PBE0-D3(BJ) on r2SCAN+rVV10 geometries predicts that the reaction P-O + HF → P-F + H-O of one molecule with one P-O bond in phosphosilicate glass (PSG) with P:Si = 1:8 (Si32P4O74 model) (single representative site, bond length 1.55 Å, bond angle 147° at the leaving O, nearest neighbors 4 O for the attacked P and 1 P and 1 Si for the leaving O) (remark: barely checked against measurements; the glass is a bond-switching model; other bonds change too; probably about 0.2 eV too low, to judge by coupled cluster on molecules; the highest of 3 saddles; the H passes by way of another atom; a higher saddle may lie on the way) has an E(TS) − E(free molecule) − E(empty glass) of 1.03 eV and an activation barrier ΔE‡ referenced to the molecule's most stable precursor state at the bond of 1.50 eV.
r2SCAN+rVV10 gives the reaction O-[C3H9Si]* + Hf(NEtMe)4 → O-Hf(NEtMe)3* + [C3H9Si]NEtMe (Hf(NEtMe)4 = tetrakis(ethylmethylamido)hafnium) at a full inhibitor layer of (dimethylamino)trimethylsilane (bound by SiMe3(NMe2) + H* → SiC3H9* + C2H7N; 2.8 per nm²), less one molecule per cell, on a-SiO2 (4.1 OH/nm²) (slab cell with a surface area of 1.45 nm²) (remark: not checked against measurements; one patch of a glass that a learned potential made; the slab has a lower form) a transition-state level, with the zero of energy at the separated reactants of 1.38 eV, an E_TS − E_IS, with the adsorbed state as initial state (IS) of 2.20 eV and a reaction energy from the separated reactants to the adsorbed products of -0.17 eV.
r2SCAN+rVV10 predicts that the reaction Mo(CO)6 → Mo(CO)5* + CO at a full inhibitor layer of methanesulfonic acid (bound by MeSO3H + OH* → CH3SO3* + H2O; 3.6 per nm²) on amorphous Al2O3 with 7.2 OH per nm² (1.11 nm² cell) (remark: not checked against measurements; an unconfirmed saddle; one patch of a glass that a learned potential made; the slab has a lower form) has a transition-state level, with the zero of energy at the separated reactants of 2.35 eV and an E_TS − E_IS, with the adsorbed state as initial state (IS) of 2.87 eV.
optB88-vdW//r2SCAN+rVV10 predicts that the reaction N-H* + Mo(NtBu)2(NMe2)2 → N-Mo(NtBu)2(NMe2)* + HNMe2 (Mo(NtBu)2(NMe2)2 = bis(tert-butylimido)bis(dimethylamido)molybdenum) at a full inhibitor layer of butanal (bound by butanal → C4H8O*; 0.9 per nm²) on amorphous Si3N4 with 4.3 NH2 and 4.3 NH per nm² (1.16 nm² cell) (remark: not checked against measurements; its edge-sharing tetrahedra may be unusually reactive; one patch of a glass that a learned potential made; the slab has a lower form) has a transition-state level, with the zero of energy at the separated reactants of -0.67 eV, a change in transition-state energy on inhibition, inhibited minus uninhibited, most favourable site on each surface of -0.10 eV, a reaction energy from the separated reactants to the adsorbed products of -1.45 eV and a reaction energy to the fully separated products, referenced to the separated reactants of -0.95 eV.
optB88-vdW//r2SCAN+rVV10 gives the reaction O-[C3H9Si]* + MoCl5 → O-MoCl4* + [C3H9Si]Cl at a full inhibitor layer of (dimethylamino)trimethylsilane (bound by SiMe3(NMe2) + H* → SiC3H9* + C2H7N; 3.4 per nm²), less one molecule per cell, on a-TiO2 (4.1 OH/nm²) (slab cell with a surface area of 1.46 nm²) (remark: not checked against measurements; from a constrained structure, not a true saddle; one patch of a glass that a learned potential made; the true top may be higher) a transition-state level, with the zero of energy at the separated reactants of -0.87 eV and an E_TS − E_IS, with the adsorbed state as initial state (IS) of 0.16 eV.
r2SCAN+rVV10 predicts that the reaction B-O + H2O → B-OH + H-O of one molecule with one B-O bond in Si30B8O72 model of borosilicate glass with four B for every 15 Si (one reaction site chosen for a low transition state: 1.36 Å bond, attacked B 3-fold coordinated by O, leaving O linked to 1 B and 1 Si at 141° from the bond) (remark: barely checked against measurements; the glass is a bond-switching model; probably about 0.2 eV too low, to judge by coupled cluster on molecules) has an E(TS) − E(free molecule) − E(empty glass) of 0.29 eV and an activation barrier ΔE‡ referenced to the molecule's most stable precursor state at the bond of 0.87 eV.
rev-vdW-DF2//r2SCAN+rVV10 gives the reaction HfCp2Cl2 → Hf(C5H5)2Cl* + Cl* (HfCp2Cl2 = dichlorobis(cyclopentadienyl)hafnium) at a full inhibitor layer of butanethiol (bound by BuSH → C4H9S* + ½ H2; 5.7 per nm²), less one molecule per cell, on bare Ru(0001) (1.57 nm² cell) (remark: not checked against measurements; its electronic state is in doubt) a transition-state level, with the zero of energy at the separated reactants of 2.03 eV, an E_TS − E_IS, with the adsorbed state as initial state (IS) of 2.58 eV and a change in transition-state energy on inhibition, inhibited minus uninhibited, most favourable site on each surface of 3.75 eV.
rev-vdW-DF2//r2SCAN+rVV10 gives the reaction Ru(EtCp)2 → Ru(EtCp)* + EtCp* (Ru(EtCp)2 = bis(ethylcyclopentadienyl)ruthenium) at a full inhibitor layer of bis(dimethylamino)dimethylsilane (bound by SiMe2(NMe2)2 → SiC4H12N* + C2H6N*; 1.3 per nm²) on clean W(110) (slab cell with a surface area of 1.48 nm²) (remark: not checked against measurements; from a constrained structure, not a true saddle; the inhibitors move aside, over an unknown barrier) a transition-state level, with the zero of energy at the separated reactants of 2.12 eV, an E_TS − E_IS, with the adsorbed state as initial state (IS) of 2.75 eV and a change in transition-state energy on inhibition, inhibited minus uninhibited, most favourable site on each surface of 5.00 eV.
optB88-vdW//r2SCAN+rVV10 predicts that the reaction [C2H3O2]* + Ru(EtCp)2 → EtCp* + [C2H3O2]Ru(EtCp)* (Ru(EtCp)2 = bis(ethylcyclopentadienyl)ruthenium) at a full inhibitor layer of acetic acid (bound by AcOH + OH* → C2H3O2* + H2O; 5.7 per nm²), less one molecule per cell, on wurtzite CoO(0001) with 5.7 bridging OH per nm² (a model of cobalt's native oxide) (1.40 nm² cell) (remark: not checked against measurements; from a constrained structure, not a true saddle; this method nearly closes the oxide's gap) has a transition-state level, with the zero of energy at the separated reactants of 3.64 eV and an E_TS − E_IS, with the adsorbed state as initial state (IS) of 4.64 eV.
r2SCAN+rVV10 gives the reaction [C4H9S]* + Mo(NMe2)4 → NMe2* + [C4H9S]Mo(NMe2)3 (Mo(NMe2)4 = tetrakis(dimethylamido)molybdenum) at a full inhibitor layer of butanethiol (bound by BuSH → C4H9S* + ½ H2; 5.6 per nm²), less one molecule per cell, on bare TiN(100) surface (slab cell with a surface area of 1.78 nm²) (remark: not checked against measurements; from a constrained structure, not a true saddle; its electronic state is in doubt; the reference layer relaxed to a lower form) a transition-state level, with the zero of energy at the separated reactants of 3.06 eV and an E_TS − E_IS, with the adsorbed state as initial state (IS) of 3.74 eV.
optB88-vdW//r2SCAN+rVV10 gives the reaction [C4H9S]* + Hf(NEtMe)4 → NEtMe* + [C4H9S]Hf(NEtMe)3 (Hf(NEtMe)4 = tetrakis(ethylmethylamido)hafnium) at a full inhibitor layer of butanethiol (bound by BuSH + OH* → C4H9S* + H2O; 3.3 per nm²), less one molecule per cell, on a-HfO2 (6.7 OH/nm²) (slab cell with a surface area of 1.19 nm²) (remark: not checked against measurements; an unconfirmed saddle; one patch of a glass that a learned potential made) a transition-state level, with the zero of energy at the separated reactants of 0.05 eV and an E_TS − E_IS, with the adsorbed state as initial state (IS) of 1.54 eV.
r2SCAN+rVV10 predicts that the reaction HfCl4 → HfCl3* + Cl* at a full inhibitor layer of aniline (bound by aniline → C6H6N* + H*; 4.5 per nm²), less one molecule per cell, on bare C54 TiSi2(001) surface (slab cell with a surface area of 1.57 nm²) (remark: not checked against measurements; from a constrained structure, not a true saddle; the inhibitors move aside, over an unknown barrier; the slab has a lower form; the top may be a constrained point on the way into the layer) has a transition-state level, with the zero of energy at the separated reactants of 0.11 eV and a change in transition-state energy on inhibition, inhibited minus uninhibited, most favourable site on each surface of 3.50 eV.
rev-vdW-DF2//r2SCAN+rVV10 gives the reaction Mo(PhEt)2 → Mo(PhEt)* + PhEt (Mo(PhEt)2 = bis(ethylbenzene)molybdenum) on AlN(0001) with 0.75 ML NH2 + 0.25 ML NH3 on the surface Al atoms (slab cell with a surface area of 1.00 nm²) (remark: r2SCAN+rVV10 missed its lab check on barriers; a lower path may exist; a structure isn't fully relaxed; from a constrained structure, not a true saddle; the polar slab has an unscreened field) a transition-state level, with the zero of energy at the separated reactants of 0.65 eV.
r2SCAN on r2SCAN+rVV10 geometries gives the reaction Si-CH3 + H2 → Si-H + CH4 of one molecule with one Si-CH3 bond in methyl-terminated OSG (SiCOH) with Me/Si = 1.0 (Si22C22O33H66 cell) (attack at the Si of one SiO3C1 unit, 1.84 Å bond taken as typical, leaving C attached to 3 H and 1 Si at 110°, 111° and 113° to this bond) (remark: barely checked against measurements; the glass is a bond-switching model; other bonds change too; probably about 0.2 eV too low, to judge by coupled cluster on molecules) an E(TS) − E(free molecule) − E(empty glass) of 3.13 eV and an activation barrier ΔE‡ referenced to the molecule's most stable precursor state at the bond of 3.07 eV.
HSE06-D3(BJ)//r2SCAN+rVV10 with a ωB97M-V cluster correction gives the etch step (*Si)GeBr3 + Br(g) → *Si• + GeBr4(g) (Br• breaking the last Ge-Si back bond, from the Ge side) on Si(111) covered by 1 ML H (one per top Si atom) (A = 1.15 nm² per surface cell) (remark: r2SCAN+rVV10 missed its lab check on barriers; a barrierless path may exist; semilocal DFT tends to lower or remove radicals' barriers; the saddle covers only a later part of the step; without the halogen atom's spin-orbit coupling) a relative energy of the transition state, with the separated reactants as zero of 0.36 eV.
r2SCAN+rVV10 predicts that the reaction Hf(NMe2)4 → C8H23HfN4* + H* (by C-H scission; Hf(NMe2)4 = tetrakis(dimethylamido)hafnium) at a full inhibitor layer of acetic acid (bound by AcOH → C2H3O* + O* + ½ H2; 3.9 per nm²) on clean Mo(110) (slab cell with a surface area of 1.54 nm²) (remark: not checked against measurements) has a transition-state level, with the zero of energy at the separated reactants of -0.02 eV, an E_TS − E_IS, with the adsorbed state as initial state (IS) of 0.92 eV and a change in transition-state energy on inhibition, inhibited minus uninhibited, most favourable site on each surface of 3.23 eV.
r2SCAN+rVV10 gives the reaction La-O + H2O → La-OH + H-O of one molecule with one La-O bond in a-La2Si2O7 (mean of representative bonds, n = 3) (remark: barely checked against measurements; a learned potential made the glass; probably about 0.2 eV too low, to judge by coupled cluster on molecules; the search is unsure in glasses with a metal; many such bonds gave no path; at some sites the attacked bond doesn't fully break; at some sites a higher saddle may lie on the way) an E(TS) − E(free molecule) − E(empty glass) of 0.22 eV.
r2SCAN+rVV10 gives the reaction Si-C + HBr → Si-Br + H-C of one molecule with one Si-C bond in amorphous SiBCN with 8 at.% H (Si28B24N54C8H10 model) (lowest value found among bonds of this type) (remark: barely checked against measurements; the glass is a bond-switching model; this glass's gap and easiest reactions may be those of defects; probably about 0.2 eV too low, to judge by coupled cluster on molecules; the molecule may have easier ways to react) an E(TS) − E(free molecule) − E(empty glass) of 1.04 eV.
rev-vdW-DF2 on r2SCAN+rVV10 geometries gives the reaction Zr-O + H2 → Zr-H + H-O of one molecule with one Zr-O bond in a-ZrO2 (one bond chosen as representative, 2.02 Å long, coordination 7 O at the attacked Zr and 3 Zr at the leaving O, angles to the bond at that O 107° and 145°) (remark: barely checked against measurements; a learned potential made the glass; other bonds change too; probably about 0.2 eV too low, to judge by coupled cluster on molecules; the search is unsure in glasses with a metal; the attacked bond doesn't fully break) an E(TS) − E(free molecule) − E(empty glass) of 2.30 eV.
rev-vdW-DF2//r2SCAN+rVV10 gives the reaction O-H* + Hf(NMe2)4 → O-Hf(NMe2)3* + HNMe2 (Hf(NMe2)4 = tetrakis(dimethylamido)hafnium) at a full inhibitor layer of trimethoxy(propyl)silane (bound by Si(nPr)(OMe)3 + H* → SiC5H13O2* + CH4O; 1.6 per nm²) on a-Ta2O5 (4.7 OH/nm²) (slab cell with a surface area of 1.27 nm²) (remark: not checked against measurements; one patch of a glass that a learned potential made; other bonds change too; the slab has a lower form) a transition-state level, with the zero of energy at the separated reactants of -1.14 eV, a reaction energy from the separated reactants to the adsorbed products of -1.71 eV and a reaction energy to the fully separated products, referenced to the separated reactants of -1.56 eV.
r2SCAN+rVV10 predicts that the reaction Ru(tmm)(CO)3 → C7H5O3Ru* + H* (by C-H scission; Ru(tmm)(CO)3 = tricarbonyl(trimethylenemethane)ruthenium) at a full inhibitor layer of aniline (bound by aniline → aniline*; 1.8 per nm²) on clean Pt(111) (slab cell with a surface area of 1.67 nm²) (remark: not checked against measurements; the inhibitors move aside, over an unknown barrier; the top may be a constrained point on the way into the layer) has a transition-state level, with the zero of energy at the separated reactants of -0.19 eV and a change in transition-state energy on inhibition, inhibited minus uninhibited, most favourable site on each surface of 2.84 eV.
r2SCAN on r2SCAN+rVV10 geometries predicts that the reaction Si-C + CH3OH → Si-OCH3 + H-C of one molecule with one Si-C bond in amorphous Si36N22C28H54 (SiCN:H, [H] = 39 at.%) (one site picked for a low product, d(Si–C) = 1.89 Å, CN(attacked Si) = 1 H + 1 N + 2 C, CN(leaving C) = 1 H + 3 Si, angles at C = 90°, 110° and 146° to this bond) (remark: barely checked against measurements; the glass is a bond-switching model; probably about 0.2 eV too low, to judge by coupled cluster on molecules) has an E(TS) − E(free molecule) − E(empty glass) of 1.45 eV and an activation barrier ΔE‡ referenced to the molecule's most stable precursor state at the bond of 1.73 eV.